Computed values

According to r2SCAN+rVV10, Rb$_{4}$AuI$_{2}$Br (space group P2/m) has a density of states effective mass for electrons of 1.4 m0, a N$_{C}$ (300 K) of 4.4e+19 cm⁻³, an energy difference between the first and second conduction bands of 0.70 eV, a hole eff. mass of 5.5 m0, a m$_{h}$* (DOS) of 6.6 m0 and an effective density of states in the valence band at 300 K of 4.3e+20 cm⁻³. At the r2SCAN+rVV10 level, LiTlRuCl$_{6}$ (space group P312) shows a density of states effective mass for electrons of 24 m0, a N$_{C}$ (300 K) of 2.9e+21 cm⁻³, an energy distance to the next-lowest conduction band with the same spin orientation of 0.00 eV, a hole eff. mass of 16 m0, a m$_{h}$* (DOS) of 11 m0 and an effective density of states in the valence band at 300 K of 8.7e+20 cm⁻³. At the r2SCAN+rVV10 level, KTl$_{3}$In$_{2}$Cl$_{6}$ (space group C2/m) shows a density of states effective mass for electrons of 0.79 m0, a N$_{C}$ (300 K) of 1.8e+19 cm⁻³, an energy difference between the first and second conduction bands of 0.86 eV, a hole eff. mass of 0.75 m0, a m$_{h}$* (DOS) of 1.6 m0 and an effective density of states in the valence band at 300 K of 5.1e+19 cm⁻³. At the r2SCAN level, Li2RuF6 (space group P4_2/mnm, no. 136) shows a density of states effective mass for electrons of 22 m0, a N$_{C}$ (300 K) of 2.6e+21 cm⁻³, an energy distance to the next-lowest conduction band with the same spin orientation of 0.00 eV, a m$_{h}$* (DOS) of 23 m0, an effective density of states in the valence band at 300 K of 2.8e+21 cm⁻³ and a VB1–VB2 splitting in the spin channel of the VBM of 0.00 eV.